DFT results

formula  space group  system  theory  remark  surface energy γ [J m-2]  measured
Ti2CoIn  C2/m, No. 12  (110) surface plane, slab thickness = 9.0 Å  PET-OMat-S (machine-learned potential)  -  1.5  -
MgYAl  P6_3/mmc, No. 194  (10-10) surface plane, slab thickness = 17.4 Å  SOGGA  -  1.6  -
Pt4In  I4/m  (100) surface, 12.5 Å film  HISS  doubtful: it includes the strain energy of another functional's geometry  1.8  -
Mg6Si2N  Fm-3m  (111) surface, 19.5 Å film  DFT (r2SCAN)  -  0.8  -
Mg2Cd3S2Se3  Cm  (010) surface, 8.4 Å film  MS-B86bl  doubtful: it includes the strain energy of another functional's geometry  0.3  -
Mn4Co3Ni  P4/mmm, No. 123  (110) surface plane, slab thickness = 4.0 Å  DFT (r2SCAN)  -  2.3  -
MgYPd4Sn2  R-3m, No. 166  (11-20) surface plane, slab thickness = 4.6 Å  r2SCAN+D3(BJ)-ATM  doubtful: it includes the strain energy of another functional's geometry  1.2  -
Sc5Co4Pd  P4/mmm, No. 123  (110) surface plane, slab thickness = 8.7 Å  hybrid DFT (HSE06)  doubtful: it includes the strain energy of another functional's geometry  1.9  -
AlB2-type zirconium diboride  P6/mmm, No. 191  (10-11) surface plane, slab thickness = 12.9 Å  DFT (PBEsol)  -  3.2  -
BaAg5Ga2  Immm, No. 71  (010) surface plane, slab thickness = 3.8 Å  hybrid DFT (HSE06)  doubtful: it includes the strain energy of another functional's geometry  0.7  -
Sn2Ge3Te5  Cm, No. 8  (010) surface plane, slab thickness = 8.5 Å  PET-MAD-S 1.6 (machine-learned potential)  -  0.2  -
Sc2Mn2Ga2C  C2/m  (100) surface, 8.7 Å film  hybrid DFT (HSE06)  doubtful: it includes the strain energy of another functional's geometry  -0.3  -
Ag5Cu3  I4mm, No. 107  (100) surface plane, slab thickness = 9.9 Å  OFR2  doubtful: it includes the strain energy of another functional's geometry  1.2  -
MgIrGe  P-62m, No. 189  (10-10) surface plane, slab thickness = 17.1 Å  SevenNet-0 (machine-learned potential)  -  1.1  -
L21 ZrNi2Ga  -  (110) surface plane, slab thickness = 10.7 Å  PET-MAD-S 1.6 (machine-learned potential)  -  1.7  -
Co3PdNi2  P-6m2  (11-20) surface, 3.8 Å film  EAM (force field)  -  2.0  -
K2HSBr  P2_1/m, No. 11  (010) surface plane, slab thickness = 14.4 Å  DFT (PBEsol)  -  0.2  -
Ta2Nb4CN5  C2/m, No. 12  (100) surface plane, slab thickness = 5.6 Å  DFT (PBEsol)  -  2.6  -
B11 TiAu  P4/nmm, No. 129  (100) surface plane, slab thickness = 6.6 Å  DFT (PBEsol)  -  2.1  -
Zr4NiGa  P4/mcc, No. 124  (101) surface plane, slab thickness = 6.1 Å  PET-OMat-S (machine-learned potential)  -  1.6  -
Th2Pd2In  P4/mbm, No. 127  (100) surface plane, slab thickness = 11.7 Å  PET-MAD-S 1.6 (machine-learned potential)  -  1.5  -
Pd2B  Pnnm  (010) surface, 5.1 Å film  SG4  doubtful: it includes the strain energy of another functional's geometry  2.0  -
MnCo4  I4/m, No. 87  (110) surface plane, slab thickness = 11.6 Å  HSE12  doubtful: it includes the strain energy of another functional's geometry  1.9  -
LiCaSn  P-6m2, No. 187  (11-20) surface plane, slab thickness = 7.3 Å  mBEEF  doubtful: it includes the strain energy of another functional's geometry  0.8  -
ullmannite-type IrBiTe  -  (001) surface plane, slab thickness = 9.8 Å  hybrid DFT (HSE06)  doubtful: it includes the strain energy of another functional's geometry  0.9  -
PdTeSe  P2_1/m, No. 11  (010) surface plane, slab thickness = 9.8 Å  DFT (r2SCAN)  -  0.7  -
Ta3Mo  Pmma, No. 51  (100) surface plane, slab thickness = 9.2 Å  DFT (PBEsol)  -  2.7  -
Au3Ag  P-6m2  (11-20) surface, 5.7 Å film  DFT (LDA)  doubtful: it includes the strain energy of another functional's geometry  1.6  -
TiO2-II  Pbcn  (110) surface, 7.0 Å film  vdW-DF-C09  doubtful: it includes the strain energy of another functional's geometry  1.3  TiO2 (rutile, P42/mnm): mean surface energy 2.2 J/m² (surface enthalpy)
TlSe-type InGaTe2  I4/mcm, No. 140  (100) surface plane, slab thickness = 12.4 Å  HISS  doubtful: it includes the strain energy of another functional's geometry  0.2  -
Ruddlesden-Popper Ba2SnO4  I4/mmm  (100) surface, 6.2 Å film  rigid-ion Morse (force field)  -  1.2  -
ReB2-type ruthenium diboride  P6_3/mmc, No. 194  (10-10) surface plane, slab thickness = 5.0 Å  SevenNet-l3i5 (machine-learned potential)  -  2.3  -